Relaxed structures from a DFT study of Co at the coincidence interface of Ir(111) with bcc Ta(110)

They can include metastable forms and reference structures, such as a clean host or a free molecule. Learned potentials proposed many of the starting structures, and made any amorphous part.

A periodic cell (CoIr71Ta40, net moment 2.1 μB), relaxed in r2SCAN with the first 22 atoms held:
112
Lattice="-4.078 7.0634 0 -6.7967 -7.0634 0 -0.947 -0.6161 22.7645" pbc="T T T"
Ta -8.378 -6.227 19.543
Ta -6.576 -2.019 19.515
Ta -7.019 0.836 19.543
Ta -5.216 5.044 19.515
Ta -5.884 -4.932 19.557
Ta -8.95 -3.5 19.553
Ta -9.434 -0.747 19.55
Ta -3.997 -0.747 19.55
Ta -4.524 2.131 19.557
Ta -7.591 3.563 19.553
Ir -7.077 -4.745 21.827
Ir -8.327 -2.372 21.829
Ir -5.56 -2.445 21.777
Ir -2.89 -2.372 21.829
Ir -2.92 2.25 21.818
Ir -8.357 2.25 21.818
Ir -5.717 2.318 21.827
Ir -4.201 4.618 21.777
Ir -7.022 -0.145 21.869
Ir -1.585 -0.145 21.869
Ir -9.772 0.006 21.919
Ir -4.335 0.006 21.919
Ir -7.434 -4.967 1.343
Ir -8.762 -2.612 1.338
Ir -6.061 -2.583 1.321
Ir -10.139 -0.254 1.34
Ir -4.702 -0.256 1.338
Ir -6.075 2.097 1.343
Ir -4.695 4.484 1.313
Ir -3.321 -2.609 1.35
Ir -7.453 -0.217 1.357
Ir -2.016 -0.217 1.356
Ir -8.808 2.15 1.36
Ir -3.372 2.15 1.362
Ir -7.416 -3.379 3.55
Ir -6.075 -5.736 3.555
Ir -4.708 -3.367 3.557
Ir -8.789 -1.032 3.554
Ir -6.071 -1.021 3.554
Ir -3.351 -1.029 3.552
Ir -7.434 1.334 3.557
Ir -4.712 1.328 3.554
Ir -2.001 1.335 3.558
Ir -6.06 3.684 3.551
Ir -3.347 3.696 3.556
Ir -4.714 6.04 3.554
Ir -8.795 -4.167 5.778
Ir -6.068 -4.172 5.765
Ir -10.15 -1.812 5.773
Ir -7.425 -1.815 5.771
Ir -4.706 -1.805 5.769
Ir -1.989 -1.811 5.773
Ir -8.792 0.529 5.767
Ir -6.072 0.548 5.772
Ir -3.357 0.547 5.784
Ir -0.653 0.547 5.776
Ir -7.423 2.905 5.768
Ir -4.698 2.89 5.77
Co -3.33 2.067 7.936
Ir -7.433 -4.933 7.977
Ir -8.802 -2.594 7.973
Ir -6.048 -2.621 7.961
Ir -3.356 -2.579 7.977
Ir -7.44 -0.256 8.005
Ir -10.179 -0.225 7.981
Ir -4.729 -0.21 7.976
Ir -2.012 -0.241 8.006
Ir -8.768 2.077 7.957
Ir -6.061 2.119 7.973
Ir -4.675 4.425 7.955
Ir -3.308 3.552 10.135
Ir -4.668 -3.459 10.165
Ir -7.429 -3.323 10.197
Ir -6.11 -1.088 10.247
Ir -4.712 1.352 10.245
Ir -6.046 3.743 10.19
Ir -4.74 5.979 10.24
Ir -6.073 -5.71 10.26
Ir -8.879 -1.021 10.274
Ir -3.437 -1.007 10.269
Ir -7.357 1.281 10.278
Ir -1.912 1.283 10.28
Ta -7.425 -4.255 12.541
Ta -5.01 -2.672 12.527
Ta -2.437 -1.411 12.55
Ta -10.954 0.08 12.519
Ta -5.511 0.088 12.515
Ta -8.569 1.512 12.528
Ta -3.13 1.511 12.52
Ta -6.067 2.808 12.535
Ta -3.646 4.388 12.491
Ta -7.872 -1.403 12.553
Ta -8.933 -3.468 14.849
Ta -5.931 -4.891 14.888
Ta -6.469 -2.067 14.888
Ta -9.452 -0.649 14.887
Ta -4.014 -0.648 14.889
Ta -7.028 0.772 14.888
Ta -1.593 0.77 14.885
Ta -4.57 2.176 14.88
Ta -7.569 3.593 14.858
Ta -5.107 4.998 14.881
Ta -7.419 -4.192 17.192
Ta -4.998 -2.771 17.18
Ta -7.982 -1.353 17.185
Ta -2.543 -1.353 17.184
Ta -10.957 0.049 17.217
Ta -5.52 0.05 17.22
Ta -8.518 1.471 17.195
Ta -3.082 1.47 17.19
Ta -6.059 2.873 17.191
Ta -3.639 4.292 17.177

A periodic cell (CoIr71Ta40, net moment 2.1 μB), relaxed in r2SCAN with the first 22 atoms held:
112
Lattice="-4.078 7.0634 0 -6.7967 -7.0634 0 -0.947 -0.6161 22.7645" pbc="T T T"
Ta -8.378 -6.227 19.543
Ta -6.576 -2.019 19.515
Ta -7.019 0.836 19.543
Ta -5.216 5.044 19.515
Ta -5.884 -4.932 19.557
Ta -8.95 -3.5 19.553
Ta -9.434 -0.747 19.55
Ta -3.997 -0.747 19.55
Ta -4.524 2.131 19.557
Ta -7.591 3.563 19.553
Ir -7.077 -4.745 21.827
Ir -8.327 -2.372 21.829
Ir -5.56 -2.445 21.777
Ir -2.89 -2.372 21.829
Ir -2.92 2.25 21.818
Ir -8.357 2.25 21.818
Ir -5.717 2.318 21.827
Ir -4.201 4.618 21.777
Ir -7.022 -0.145 21.869
Ir -1.585 -0.145 21.869
Ir -9.772 0.006 21.919
Ir -4.335 0.006 21.919
Ir -7.43 -4.963 1.344
Ir -8.755 -2.609 1.338
Ir -6.05 -2.576 1.313
Ir -3.318 -2.609 1.339
Ir -10.136 -0.253 1.339
Ir -6.071 2.099 1.343
Ir -4.692 4.487 1.316
Ir -7.454 -0.217 1.361
Ir -4.693 -0.248 1.351
Ir -2.01 -0.215 1.357
Ir -8.804 2.153 1.361
Ir -3.366 2.154 1.359
Ir -6.067 -5.733 3.554
Ir -7.412 -3.375 3.553
Ir -4.698 -3.361 3.556
Ir -8.78 -1.025 3.552
Ir -6.066 -1.02 3.552
Ir -3.345 -1.027 3.554
Ir -7.427 1.341 3.557
Ir -4.707 1.332 3.551
Ir -1.991 1.338 3.558
Ir -6.048 3.689 3.554
Ir -3.341 3.703 3.556
Ir -4.705 6.042 3.555
Ir -7.432 -6.521 5.777
Ir -8.783 -4.156 5.772
Ir -6.053 -4.165 5.765
Ir -10.147 -1.806 5.781
Ir -7.42 -1.806 5.768
Ir -4.696 -1.796 5.769
Ir -1.97 -1.813 5.782
Ir -8.782 0.534 5.768
Ir -3.346 0.537 5.768
Ir -6.068 0.551 5.772
Ir -7.407 2.909 5.771
Ir -4.696 2.912 5.778
Co -4.666 4.455 7.936
Ir -7.417 -4.926 7.979
Ir -8.786 -2.57 7.976
Ir -6.031 -2.612 7.96
Ir -3.346 -2.581 7.977
Ir -1.992 -0.256 7.999
Ir -10.174 -0.231 7.977
Ir -7.435 -0.247 8.001
Ir -4.726 -0.212 7.976
Ir -8.755 2.086 7.962
Ir -3.325 2.098 7.958
Ir -6.043 2.16 7.974
Ir -3.306 3.632 10.136
Ir -4.645 -3.45 10.17
Ir -7.397 -3.306 10.209
Ir -6.097 -1.07 10.242
Ir -6.005 3.77 10.184
Ir -4.729 5.978 10.216
Ir -6.072 -5.69 10.261
Ir -8.872 -1.004 10.28
Ir -3.417 -0.999 10.267
Ir -7.353 1.299 10.267
Ir -1.91 1.301 10.27
Ir -4.709 1.379 10.253
Ta -7.451 -4.285 12.535
Ta -5.043 -2.696 12.528
Ta -10.978 0.049 12.509
Ta -5.536 0.067 12.521
Ta -8.595 1.479 12.523
Ta -3.151 1.485 12.52
Ta -6.117 2.789 12.518
Ta -3.698 4.357 12.511
Ta -7.898 -1.434 12.557
Ta -2.468 -1.426 12.556
Ta -5.949 -4.909 14.885
Ta -8.952 -3.49 14.851
Ta -6.488 -2.084 14.889
Ta -9.472 -0.666 14.886
Ta -4.034 -0.664 14.892
Ta -7.051 0.755 14.883
Ta -1.611 0.753 14.881
Ta -4.593 2.156 14.878
Ta -7.591 3.575 14.859
Ta -5.128 4.978 14.881
Ta -7.429 -4.201 17.191
Ta -5.008 -2.779 17.18
Ta -7.992 -1.363 17.186
Ta -2.553 -1.361 17.186
Ta -10.965 0.041 17.217
Ta -5.529 0.043 17.218
Ta -8.527 1.462 17.192
Ta -3.09 1.462 17.191
Ta -6.068 2.864 17.192
Ta -3.648 4.282 17.176

A periodic cell (CoIr71Ta40, net moment 1.8 μB), relaxed in r2SCAN with the first 22 atoms held:
112
Lattice="-4.078 7.0634 0 -6.7967 -7.0634 0 -0.947 -0.6161 22.7645" pbc="T T T"
Ta -8.378 -6.227 19.543
Ta -6.576 -2.019 19.515
Ta -7.019 0.836 19.543
Ta -5.216 5.044 19.515
Ta -5.884 -4.932 19.557
Ta -8.95 -3.5 19.553
Ta -9.434 -0.747 19.55
Ta -3.997 -0.747 19.55
Ta -4.524 2.131 19.557
Ta -7.591 3.563 19.553
Ir -7.077 -4.745 21.827
Ir -8.327 -2.372 21.829
Ir -5.56 -2.445 21.777
Ir -2.89 -2.372 21.829
Ir -2.92 2.25 21.818
Ir -8.357 2.25 21.818
Ir -5.717 2.318 21.827
Ir -4.201 4.618 21.777
Ir -7.022 -0.145 21.869
Ir -1.585 -0.145 21.869
Ir -9.772 0.006 21.919
Ir -4.335 0.006 21.919
Ir -7.436 -4.954 1.346
Ir -8.762 -2.599 1.34
Ir -6.057 -2.569 1.316
Ir -3.326 -2.599 1.342
Ir -10.141 -0.243 1.341
Ir -4.704 -0.243 1.344
Ir -6.077 2.11 1.346
Ir -4.698 4.495 1.315
Ir -7.454 -0.206 1.358
Ir -2.019 -0.206 1.357
Ir -8.81 2.161 1.361
Ir -3.373 2.161 1.361
Ir -6.078 -5.717 3.555
Ir -7.422 -3.361 3.551
Ir -4.71 -3.346 3.561
Ir -8.793 -1.011 3.553
Ir -6.078 -1.004 3.557
Ir -3.355 -1.01 3.561
Ir -4.72 1.347 3.554
Ir -7.439 1.354 3.56
Ir -2.002 1.354 3.558
Ir -6.064 3.703 3.551
Ir -3.351 3.717 3.56
Ir -4.716 6.06 3.552
Ir -7.447 -6.493 5.775
Ir -8.791 -4.137 5.773
Ir -6.069 -4.145 5.768
Ir -10.152 -1.781 5.77
Ir -7.429 -1.785 5.769
Ir -4.717 -1.777 5.775
Ir -1.999 -1.783 5.764
Ir -8.797 0.554 5.769
Ir -6.085 0.572 5.777
Ir -3.363 0.56 5.768
Ir -7.429 2.926 5.774
Ir -4.709 2.92 5.767
Ir -7.434 -4.899 7.98
Ir -8.806 -2.551 7.986
Ir -6.051 -2.587 7.972
Ir -3.36 -2.544 7.989
Ir -10.186 -0.198 7.987
Ir -7.449 -0.224 8.013
Ir -4.745 -0.188 7.996
Ir -2.018 -0.216 8.006
Ir -8.777 2.107 7.973
Ir -3.341 2.13 7.986
Ir -6.065 2.165 7.982
Ir -4.692 4.478 7.964
Co -3.297 3.659 10.042
Ir -4.674 -3.419 10.164
Ir -7.442 -3.274 10.223
Ir -6.136 -1.043 10.247
Ir -1.956 1.356 10.247
Ir -6.053 3.787 10.213
Ir -4.773 6.017 10.226
Ir -6.104 -5.669 10.287
Ir -8.908 -0.992 10.302
Ir -3.45 -0.948 10.314
Ir -7.367 1.333 10.26
Ir -4.704 1.463 10.313
Ta -3.656 4.253 12.418
Ta -7.434 -4.36 12.522
Ta -5.04 -2.733 12.54
Ta -10.896 -0.054 12.521
Ta -5.521 0.008 12.537
Ta -3.124 1.39 12.539
Ta -8.573 1.456 12.527
Ta -6.072 2.734 12.536
Ta -7.901 -1.481 12.557
Ta -2.439 -1.484 12.559
Ta -8.944 -3.538 14.83
Ta -5.937 -4.948 14.886
Ta -6.486 -2.127 14.891
Ta -9.455 -0.71 14.895
Ta -4.022 -0.71 14.904
Ta -7.04 0.717 14.89
Ta -1.586 0.699 14.872
Ta -4.576 2.105 14.891
Ta -7.577 3.535 14.86
Ta -5.092 4.925 14.857
Ta -7.425 -4.223 17.188
Ta -5.002 -2.797 17.182
Ta -7.99 -1.385 17.185
Ta -2.541 -1.386 17.183
Ta -10.957 0.018 17.214
Ta -5.523 0.022 17.225
Ta -8.523 1.446 17.196
Ta -3.082 1.437 17.192
Ta -6.061 2.845 17.193
Ta -3.641 4.256 17.172

A periodic cell (CoIr71Ta40, net moment 2.1 μB), relaxed in r2SCAN with the first 22 atoms held:
112
Lattice="-4.078 7.0634 0 -6.7967 -7.0634 0 -0.947 -0.6161 22.7645" pbc="T T T"
Ta -8.378 -6.227 19.543
Ta -6.576 -2.019 19.515
Ta -7.019 0.836 19.543
Ta -5.216 5.044 19.515
Ta -5.884 -4.932 19.557
Ta -8.95 -3.5 19.553
Ta -9.434 -0.747 19.55
Ta -3.997 -0.747 19.55
Ta -4.524 2.131 19.557
Ta -7.591 3.563 19.553
Ir -7.077 -4.745 21.827
Ir -8.327 -2.372 21.829
Ir -5.56 -2.445 21.777
Ir -2.89 -2.372 21.829
Ir -2.92 2.25 21.818
Ir -8.357 2.25 21.818
Ir -5.717 2.318 21.827
Ir -4.201 4.618 21.777
Ir -7.022 -0.145 21.869
Ir -1.585 -0.145 21.869
Ir -9.772 0.006 21.919
Ir -4.335 0.006 21.919
Ir -7.434 -4.961 1.346
Ir -8.758 -2.606 1.338
Ir -6.055 -2.574 1.313
Ir -3.327 -2.608 1.344
Ir -10.137 -0.249 1.339
Ir -4.7 -0.249 1.341
Ir -6.074 2.102 1.345
Ir -4.693 4.49 1.324
Ir -7.453 -0.213 1.357
Ir -2.016 -0.213 1.356
Ir -8.808 2.154 1.358
Ir -3.37 2.155 1.359
Ir -6.075 -5.728 3.554
Ir -7.416 -3.373 3.553
Ir -4.703 -3.355 3.552
Ir -8.787 -1.022 3.554
Ir -6.071 -1.017 3.553
Ir -3.349 -1.02 3.554
Ir -7.436 1.342 3.559
Ir -4.712 1.337 3.555
Ir -1.995 1.343 3.557
Ir -6.058 3.691 3.552
Ir -3.346 3.708 3.552
Ir -4.712 6.048 3.551
Ir -7.438 -6.497 5.782
Ir -8.773 -4.16 5.779
Ir -6.071 -4.164 5.772
Ir -10.146 -1.794 5.769
Ir -7.426 -1.809 5.775
Ir -4.709 -1.797 5.77
Ir -1.984 -1.802 5.771
Ir -8.798 0.543 5.773
Ir -3.345 0.545 5.769
Ir -6.078 0.555 5.772
Ir -7.427 2.912 5.765
Ir -4.696 2.91 5.763
Co -7.42 -4.916 7.96
Ir -8.78 -2.582 7.974
Ir -6.054 -2.62 7.962
Ir -3.359 -2.567 7.977
Ir -10.183 -0.192 7.978
Ir -7.446 -0.242 8.007
Ir -4.734 -0.212 7.981
Ir -1.998 -0.229 8.001
Ir -8.771 2.099 7.957
Ir -6.062 2.145 7.972
Ir -3.321 2.084 7.958
Ir -4.676 4.462 7.958
Ir -3.298 3.627 10.146
Ir -4.673 -3.436 10.154
Ir -7.421 -3.294 10.211
Ir -6.12 -1.056 10.241
Ir -1.917 1.338 10.233
Ir -6.056 3.78 10.208
Ir -4.755 6.02 10.231
Ir -6.096 -5.665 10.257
Ir -8.88 -0.975 10.297
Ir -3.445 -0.982 10.299
Ir -7.367 1.316 10.252
Ir -4.726 1.384 10.265
Ta -7.433 -4.298 12.532
Ta -5.026 -2.704 12.528
Ta -10.946 0.036 12.523
Ta -5.511 0.047 12.522
Ta -8.581 1.478 12.514
Ta -3.131 1.473 12.504
Ta -6.081 2.77 12.531
Ta -3.669 4.351 12.521
Ta -7.885 -1.44 12.559
Ta -2.446 -1.439 12.563
Ta -5.936 -4.915 14.884
Ta -8.938 -3.5 14.851
Ta -6.476 -2.092 14.887
Ta -9.458 -0.674 14.894
Ta -4.023 -0.672 14.896
Ta -7.04 0.747 14.879
Ta -1.601 0.745 14.877
Ta -4.58 2.146 14.882
Ta -7.579 3.567 14.857
Ta -5.114 4.971 14.888
Ta -7.423 -4.204 17.191
Ta -5.003 -2.784 17.18
Ta -7.986 -1.365 17.186
Ta -2.548 -1.365 17.187
Ta -10.96 0.039 17.218
Ta -5.523 0.039 17.219
Ta -8.522 1.458 17.192
Ta -3.085 1.458 17.191
Ta -6.063 2.86 17.191
Ta -3.642 4.278 17.178

A periodic cell (CoIr71Ta40, net moment 2.2 μB), relaxed in r2SCAN with the first 22 atoms held:
112
Lattice="-4.078 7.0634 0 -6.7967 -7.0634 0 -0.947 -0.6161 22.7645" pbc="T T T"
Ta -8.378 -6.227 19.543
Ta -6.576 -2.019 19.515
Ta -7.019 0.836 19.543
Ta -5.216 5.044 19.515
Ta -5.884 -4.932 19.557
Ta -8.95 -3.5 19.553
Ta -9.434 -0.747 19.55
Ta -3.997 -0.747 19.55
Ta -4.524 2.131 19.557
Ta -7.591 3.563 19.553
Ir -7.077 -4.745 21.827
Ir -8.327 -2.372 21.829
Ir -5.56 -2.445 21.777
Ir -2.89 -2.372 21.829
Ir -2.92 2.25 21.818
Ir -8.357 2.25 21.818
Ir -5.717 2.318 21.827
Ir -4.201 4.618 21.777
Ir -7.022 -0.145 21.869
Ir -1.585 -0.145 21.869
Ir -9.772 0.006 21.919
Ir -4.335 0.006 21.919
Ir -7.435 -4.962 1.344
Ir -8.761 -2.608 1.341
Ir -6.056 -2.577 1.313
Ir -3.324 -2.609 1.339
Ir -10.138 -0.252 1.34
Ir -4.706 -0.254 1.344
Ir -6.076 2.101 1.344
Ir -4.697 4.486 1.313
Ir -7.454 -0.215 1.357
Ir -2.013 -0.213 1.365
Ir -8.81 2.153 1.36
Ir -3.373 2.153 1.36
Ir -6.076 -5.731 3.556
Ir -7.422 -3.375 3.552
Ir -4.709 -3.361 3.557
Ir -8.79 -1.027 3.556
Ir -6.073 -1.019 3.553
Ir -3.355 -1.028 3.552
Ir -7.438 1.337 3.558
Ir -4.716 1.333 3.555
Ir -2.001 1.336 3.556
Ir -6.059 3.689 3.551
Ir -3.346 3.703 3.555
Ir -4.715 6.044 3.551
Ir -7.443 -6.513 5.772
Ir -6.071 -4.162 5.771
Ir -8.787 -4.147 5.777
Ir -10.141 -1.807 5.778
Ir -7.438 -1.813 5.781
Ir -4.717 -1.799 5.768
Ir -1.987 -1.802 5.768
Ir -8.795 0.526 5.774
Ir -6.084 0.548 5.773
Ir -3.355 0.535 5.768
Ir -7.426 2.906 5.769
Ir -4.698 2.903 5.765
Ir -7.435 -4.907 7.968
Co -8.802 -2.563 7.952
Ir -6.044 -2.605 7.963
Ir -3.36 -2.571 7.978
Ir -7.461 -0.265 8.01
Ir -10.172 -0.223 7.977
Ir -4.746 -0.217 7.979
Ir -2.005 -0.243 8.001
Ir -8.771 2.085 7.966
Ir -6.062 2.14 7.977
Ir -3.331 2.096 7.954
Ir -4.679 4.449 7.956
Ir -3.293 3.646 10.122
Ir -4.677 -3.443 10.168
Ir -7.464 -3.281 10.174
Ir -6.128 -1.07 10.249
Ir -1.935 1.322 10.239
Ir -6.064 3.771 10.213
Ir -4.751 5.999 10.235
Ir -6.089 -5.681 10.262
Ir -8.886 -1.002 10.292
Ir -3.449 -0.991 10.292
Ir -7.373 1.315 10.257
Ir -4.73 1.382 10.265
Ta -7.413 -4.272 12.506
Ta -5.005 -2.686 12.534
Ta -10.937 0.052 12.518
Ta -5.5 0.062 12.524
Ta -8.571 1.501 12.524
Ta -3.121 1.492 12.519
Ta -6.071 2.785 12.537
Ta -3.657 4.36 12.508
Ta -7.877 -1.417 12.559
Ta -2.438 -1.418 12.559
Ta -8.924 -3.485 14.842
Ta -5.933 -4.9 14.881
Ta -6.469 -2.077 14.887
Ta -9.45 -0.659 14.891
Ta -4.012 -0.661 14.897
Ta -7.029 0.761 14.886
Ta -1.591 0.757 14.879
Ta -4.566 2.159 14.882
Ta -7.568 3.58 14.861
Ta -5.102 4.983 14.881
Ta -7.419 -4.197 17.189
Ta -4.998 -2.778 17.181
Ta -7.982 -1.359 17.184
Ta -2.542 -1.36 17.186
Ta -10.956 0.045 17.217
Ta -5.519 0.046 17.221
Ta -8.519 1.465 17.193
Ta -3.079 1.464 17.192
Ta -6.058 2.867 17.192
Ta -3.636 4.286 17.176

A periodic cell (CoIr71Ta40, net moment 2.2 μB), relaxed in r2SCAN with the first 22 atoms held:
112
Lattice="-4.078 7.0634 0 -6.7967 -7.0634 0 -0.947 -0.6161 22.7645" pbc="T T T"
Ta -8.378 -6.227 19.543
Ta -6.576 -2.019 19.515
Ta -7.019 0.836 19.543
Ta -5.216 5.044 19.515
Ta -5.884 -4.932 19.557
Ta -8.95 -3.5 19.553
Ta -9.434 -0.747 19.55
Ta -3.997 -0.747 19.55
Ta -4.524 2.131 19.557
Ta -7.591 3.563 19.553
Ir -7.077 -4.745 21.827
Ir -8.327 -2.372 21.829
Ir -5.56 -2.445 21.777
Ir -2.89 -2.372 21.829
Ir -2.92 2.25 21.818
Ir -8.357 2.25 21.818
Ir -5.717 2.318 21.827
Ir -4.201 4.618 21.777
Ir -7.022 -0.145 21.869
Ir -1.585 -0.145 21.869
Ir -9.772 0.006 21.919
Ir -4.335 0.006 21.919
Ir -7.439 -4.966 1.349
Ir -8.761 -2.607 1.339
Ir -6.056 -2.577 1.313
Ir -3.323 -2.608 1.337
Ir -10.139 -0.253 1.341
Ir -4.702 -0.252 1.342
Ir -6.073 2.1 1.343
Ir -4.696 4.487 1.314
Ir -7.454 -0.215 1.356
Ir -2.016 -0.215 1.354
Ir -8.805 2.155 1.369
Ir -3.372 2.153 1.36
Ir -6.075 -5.732 3.555
Ir -7.417 -3.372 3.552
Ir -4.707 -3.36 3.555
Ir -8.787 -1.025 3.554
Ir -6.071 -1.017 3.552
Ir -3.354 -1.025 3.551
Ir -7.438 1.34 3.553
Ir -4.716 1.33 3.556
Ir -1.997 1.34 3.555
Ir -6.06 3.687 3.552
Ir -3.349 3.701 3.556
Ir -4.714 6.044 3.553
Ir -8.786 -4.157 5.769
Ir -6.061 -4.163 5.767
Ir -10.147 -1.798 5.769
Ir -7.418 -1.8 5.771
Ir -4.71 -1.787 5.775
Ir -1.996 -1.804 5.772
Ir -8.788 0.541 5.766
Ir -6.069 0.541 5.787
Ir -3.362 0.532 5.771
Ir -0.648 0.552 5.769
Ir -7.426 2.906 5.771
Ir -4.707 2.89 5.771
Ir -7.43 -4.923 7.973
Ir -8.796 -2.571 7.975
Ir -6.041 -2.591 7.959
Ir -3.37 -2.553 7.973
Ir -7.44 -0.253 8.003
Ir -10.178 -0.215 7.98
Co -4.749 -0.21 7.974
Ir -2.011 -0.24 7.996
Ir -8.763 2.089 7.959
Ir -6.058 2.128 7.971
Ir -3.349 2.065 7.961
Ir -4.689 4.453 7.962
Ir -4.68 -3.429 10.146
Ir -7.432 -3.295 10.201
Ir -7.367 1.306 10.245
Ir -1.947 1.303 10.25
Ir -3.322 3.624 10.152
Ir -6.072 3.774 10.201
Ir -4.766 5.996 10.245
Ir -6.096 -5.685 10.262
Ir -6.129 -1.065 10.252
Ir -8.89 -0.991 10.301
Ir -3.476 -0.975 10.269
Ir -4.736 1.38 10.272
Ta -7.428 -4.282 12.531
Ta -5.015 -2.703 12.527
Ta -2.45 -1.418 12.535
Ta -10.944 0.055 12.523
Ta -5.495 0.052 12.524
Ta -8.567 1.487 12.517
Ta -3.132 1.498 12.524
Ta -6.069 2.785 12.528
Ta -3.66 4.37 12.526
Ta -7.872 -1.426 12.56
Ta -5.932 -4.908 14.884
Ta -8.929 -3.486 14.855
Ta -6.466 -2.083 14.887
Ta -9.452 -0.665 14.894
Ta -4.011 -0.665 14.894
Ta -7.031 0.756 14.882
Ta -1.595 0.756 14.883
Ta -4.574 2.16 14.882
Ta -7.569 3.576 14.854
Ta -5.112 4.982 14.886
Ta -7.418 -4.198 17.192
Ta -4.997 -2.78 17.179
Ta -7.982 -1.361 17.186
Ta -2.544 -1.361 17.186
Ta -10.957 0.044 17.218
Ta -5.519 0.044 17.219
Ta -8.518 1.461 17.192
Ta -3.081 1.463 17.192
Ta -6.06 2.865 17.191
Ta -3.639 4.284 17.179

A periodic cell (CoIr71Ta40, net moment 1.9 μB), relaxed in r2SCAN with the first 22 atoms held:
112
Lattice="-4.078 7.0634 0 -6.7967 -7.0634 0 -0.947 -0.6161 22.7645" pbc="T T T"
Ta -8.378 -6.227 19.543
Ta -6.576 -2.019 19.515
Ta -7.019 0.836 19.543
Ta -5.216 5.044 19.515
Ta -5.884 -4.932 19.557
Ta -8.95 -3.5 19.553
Ta -9.434 -0.747 19.55
Ta -3.997 -0.747 19.55
Ta -4.524 2.131 19.557
Ta -7.591 3.563 19.553
Ir -7.077 -4.745 21.827
Ir -8.327 -2.372 21.829
Ir -5.56 -2.445 21.777
Ir -2.89 -2.372 21.829
Ir -2.92 2.25 21.818
Ir -8.357 2.25 21.818
Ir -5.717 2.318 21.827
Ir -4.201 4.618 21.777
Ir -7.022 -0.145 21.869
Ir -1.585 -0.145 21.869
Ir -9.772 0.006 21.919
Ir -4.335 0.006 21.919
Ir -7.418 -4.969 1.343
Ir -8.744 -2.614 1.341
Ir -6.04 -2.581 1.314
Ir -3.306 -2.613 1.341
Ir -10.124 -0.258 1.34
Ir -4.686 -0.258 1.341
Ir -6.058 2.095 1.344
Ir -4.68 4.482 1.315
Ir -7.438 -0.22 1.358
Ir -2.001 -0.22 1.358
Ir -8.791 2.148 1.359
Ir -3.354 2.147 1.363
Ir -6.046 -5.74 3.551
Ir -7.388 -3.384 3.554
Ir -4.679 -3.369 3.557
Ir -8.762 -1.035 3.556
Ir -6.045 -1.028 3.551
Ir -3.323 -1.034 3.555
Ir -7.411 1.331 3.554
Ir -4.689 1.324 3.558
Ir -1.97 1.331 3.557
Ir -6.032 3.68 3.556
Ir -3.321 3.694 3.558
Ir -4.686 6.036 3.552
Ir -7.403 -6.525 5.767
Ir -8.749 -4.174 5.763
Ir -6.026 -4.18 5.77
Ir -10.107 -1.811 5.77
Ir -7.386 -1.819 5.771
Ir -4.67 -1.81 5.77
Ir -1.946 -1.817 5.778
Ir -8.754 0.524 5.769
Ir -6.04 0.544 5.761
Ir -3.316 0.527 5.767
Ir -7.391 2.893 5.774
Ir -4.669 2.889 5.773
Ir -7.386 -4.943 7.981
Ir -8.739 -2.59 7.981
Ir -5.987 -2.63 7.964
Ir -3.301 -2.591 7.989
Ir -7.399 -0.264 7.998
Ir -1.957 -0.256 8.006
Ir -10.121 -0.239 7.995
Ir -4.699 -0.224 7.977
Ir -8.731 2.063 7.977
Ir -6.031 2.12 7.996
Ir -3.292 2.076 7.974
Ir -4.62 4.436 7.971
Co -8.839 -1.017 10.119
Ir -4.585 -3.476 10.19
Ir -7.348 -3.301 10.196
Ir -6.051 -1.082 10.219
Ir -3.224 3.627 10.198
Ir -5.983 3.747 10.222
Ir -6.036 -5.724 10.274
Ir -3.386 -1.007 10.256
Ir -7.351 1.221 10.326
Ir -1.875 1.285 10.29
Ir -4.689 1.353 10.273
Ir -4.686 5.982 10.26
Ta -7.993 -1.384 12.448
Ta -6.981 -6.961 12.527
Ta -7.549 -4.221 12.537
Ta -5.132 -2.694 12.517
Ta -5.622 0.074 12.529
Ta -8.647 1.513 12.542
Ta -3.195 1.466 12.529
Ta -3.768 4.362 12.532
Ta -2.522 -1.435 12.568
Ta -6.157 2.795 12.55
Ta -6.001 -4.887 14.884
Ta -9.002 -3.467 14.866
Ta -6.559 -2.058 14.855
Ta -4.082 -0.656 14.889
Ta -9.506 -0.647 14.858
Ta -7.091 0.774 14.896
Ta -1.655 0.767 14.893
Ta -4.624 2.163 14.893
Ta -7.641 3.592 14.868
Ta -5.17 4.994 14.896
Ta -7.451 -4.189 17.192
Ta -5.036 -2.771 17.172
Ta -8.013 -1.351 17.179
Ta -2.577 -1.358 17.192
Ta -10.983 0.049 17.215
Ta -5.55 0.047 17.217
Ta -8.548 1.473 17.192
Ta -3.109 1.465 17.197
Ta -6.087 2.87 17.199
Ta -3.666 4.292 17.179
